Relaxed structures from a DFT study of these cases:
- bulk tetragonal (P4mm) KNbO3; stress-free
- bulk bcc V; stress-free
- a shorted capacitor of tetragonal (P4mm) KNbO3 (001) between V(001) electrodes; 17 cation planes thick, ending in KO, bcc V strained to fit the film, started as one domain

They can include metastable forms, forms that only their symmetry keeps from distorting, and reference structures, such as a clean host or a free molecule. Many lattices were held, and may come from another functional. Learned potentials proposed many of the starting structures, and made any amorphous part.

A periodic stack of film and electrode (9 K, 8 Nb, 25 O and 12 V atoms), relaxed in r2SCAN+rVV10 with its third lattice vector free:
54
Lattice="3.9696 0 0 0 3.9696 0 1.9848 0 44.8963" pbc="T T T"
O 1.985 0 1.693
O 3.97 1.985 1.694
Nb 1.985 1.985 1.86
O 1.985 1.985 3.71
K 3.97 0 3.833
O 1.985 0 5.762
O 3.97 1.985 5.761
Nb 1.985 1.985 5.921
O 1.985 1.985 7.786
K 3.97 0 7.88
O 1.985 0 9.829
O 3.97 1.985 9.829
Nb 1.985 1.985 9.96
O 1.985 1.985 11.848
K 3.97 0 11.922
O 1.985 0 13.886
O 3.97 1.985 13.886
Nb 1.985 1.985 13.969
K 3.97 0 15.941
O 1.985 1.985 15.904
O 1.985 0 17.932
Nb 1.985 1.985 17.938
O 3.97 1.985 17.932
K 3.97 0 19.936
O 1.985 1.985 19.959
Nb 1.985 1.985 21.902
O 1.985 0 21.977
O 3.97 1.985 21.978
K 3.97 0 23.947
O 1.985 1.985 24.021
Nb 1.985 1.985 25.906
O 1.985 0 26.046
O 3.97 1.985 26.046
K 3.97 0 27.98
O 1.985 1.985 28.101
Nb 1.985 1.985 29.956
O 1.985 0 30.12
O 3.97 1.985 30.12
K 3.97 0 31.851
O 1.985 1.985 32.276
V 1.985 1.985 34.034
V 3.97 0 34.592
V 1.985 0 35.974
V 3.97 1.985 35.959
V 3.97 0 37.522
V 1.985 1.985 37.597
V 3.97 1.985 39.124
V 1.985 0 39.201
V 3.97 0 40.74
V 1.985 1.985 40.755
V 1.985 0 42.119
V 3.97 1.985 42.681
O 3.97 1.985 44.438
K 1.985 0 44.857
